Formula	Space group	System	Method	Remark	Result
monoclinic C₁₃H₁₁Br₂N₂Sb	Cm	+1% (001) biaxial strain	HSE06	-	theoretical minimum direct energy gap 3.005 eV; energy difference ΔE with respect to the unstrained lattice 0.159 meV per atom; mean biaxial stress (tension positive) 0.074 GPa
SnGePb4	P-3m1	-	r2SCAN	-	lattice parameter along the a axis 4.675 Å; unit-cell parameter c 23.65 Å; density ρ 7.567 g/cc; average nearest-neighbor distance 2.859 Å; d_min(Pb–first shell) 2.753 Å; longest Pb–X distance (X = first-shell neighbor) 2.980 Å
Pd9AuSn2	P4/mmm	-	PET-OMat-S (machine-learned potential)	without LO-TO splitting	highest Γ-point phonon frequency 191 cm-1
monoclinic YAgSe₂ (yttrium silver selenide)	C2/m	+3% (100) biaxial strain, out-of-plane dimension fixed	r2SCAN	-	theoretical minimum direct energy gap 2.290 eV